DFT results

[r²SCAN] coincidence interface of W(110) with N-terminated TiN(111), periodic interface cell with 14:13 surface cells, 0.8° between the lattices, TiN strain 0.8% × -2.2% (remark: not checked against measurements; an idealized interface; its electronic or magnetic state is unsure): work of cleaving inside the W, leaving its interfacial layer attached = 6.65 J/m²
[r2SCAN+rVV10] coincidence interface of W(110) with Al-terminated α-Al2O3(0001), periodic interface cell with 11:4 surface cells, 7.1° between the lattices, Al2O3 strain 3% × -3.4% (remark: not checked against measurements; an idealized interface; the partner is strained, as a thick film wouldn't be): work of cleaving inside the W, leaving its interfacial layer attached = 7.54 J/m²